Simulation summary

1. MgTiAu4 (010) surface (Cmmm), 4.3 Å thick film: MACE-MPA-0 (machine-learned potential) surface energy 1.0 J m⁻²
2. La5Cu4Zn (110) surface (P4/mmm), 5.1 Å thick film: MACE-MPA-0 (machine-learned potential) surface energy 0.6 J m⁻²
3. Y4Al2O (I4/mmm), (100) surface, 9.1 Å film: DFT (LDA) (remark: doubtful: it includes the strain energy of another functional's geometry) surface energy 1.3 J m⁻²
4. Rb2TeCl2Br4 (101) surface (I4/m), 6.1 Å thick film: PET-OMAD-S (machine-learned potential) surface energy 0.0 J m⁻²
5. MnCoZn2 (100) surface (I4/mmm), 3.6 Å thick film: SOGGA (remark: doubtful: it includes the strain energy of another functional's geometry) surface energy 2.0 J m⁻²
6. AlB2-type VB2 (10-11) surface (P6/mmm), 15.6 Å thick film: mBEEF (remark: doubtful: it includes the strain energy of another functional's geometry) surface energy 2.2 J m⁻²
7. ilmenite-type MgGeO3 (R-3), (10-11) surface, 16.4 Å film: DFT (PBEsol) surface energy 1.7 J m⁻²
8. CaRh2GaGe (100) surface (I4mm), 4.2 Å thick film: DFT (PBEsol) surface energy 1.6 J m⁻²
9. Fe2Co3Ni2 (100) surface (C2/m), 11.5 Å thick film: EAM (force field) surface energy 2.1 J m⁻²
10. La2Mn2CGe2 (010) surface (C2/m), 10.2 Å thick film: MACE-MPA-0 (machine-learned potential) surface energy 1.3 J m⁻²
11. Ru2PtNiAl4 (11-20) surface (R-3m), 4.2 Å thick film: HSE03 (remark: doubtful: it includes the strain energy of another functional's geometry) surface energy 2.2 J m⁻²
12. MgBeZn2O4 (100) surface (I-42m), 4.4 Å thick film: DFT (PBEsol) surface energy 2.7 J m⁻²
13. Hf2MoPd (110) surface (Fm-3m), 6.9 Å thick film: PET-MAD-S 1.6 (machine-learned potential) surface energy 2.5 J m⁻²
14. Ti2NbC (110) surface (C2/m), 10.3 Å thick film: DFT (PBEsol) surface energy 2.5 J m⁻²
15. FeNi4Al (100) surface (C2/m), 11.4 Å thick film: MACE-MPA-0 (machine-learned potential) surface energy 2.6 J m⁻²
16. FePt4Zn (110) surface (P4/mmm), 7.7 Å thick film: MACE-MPA-0 (machine-learned potential) surface energy 1.9 J m⁻²
17. BaCa2Mg (110) surface (P4/mmm), 11.1 Å thick film: PBEsol+D3 (remark: doubtful: it includes the strain energy of another functional's geometry) surface energy 0.5 J m⁻²
18. Nb3WMo2 (010) surface (Cm), 9.6 Å thick film: DFT (r2SCAN) surface energy 3.3 J m⁻²
19. FrGaSSe (100) surface (P-1), 16.6 Å thick film: DFT (PBEsol) surface energy 0.4 J m⁻²
20. In4AlP2Sb3 (100) surface (C2), 14.6 Å thick film: DFT (PBEsol) surface energy 0.7 J m⁻²
21. InAl2AsSb2 (Imm2), (010) surface, 6.5 Å film: HISS (remark: doubtful: it includes the strain energy of another functional's geometry) surface energy 0.7 J m⁻²
22. L12 Pt3In (Pm-3m), (111) surface, 6.9 Å film: r2SCAN+D3(BJ)+SOC surface energy 1.9 J m⁻²
23. Co2AgAl (11-20) surface (P3m1), 6.7 Å thick film: hybrid DFT (HSE06) (remark: doubtful: it includes the strain energy of another functional's geometry) surface energy 1.3 J m⁻²
24. In2PAs (110) surface (Pca21), 10.3 Å thick film: PET-OMat-S (machine-learned potential) surface energy 0.6 J m⁻²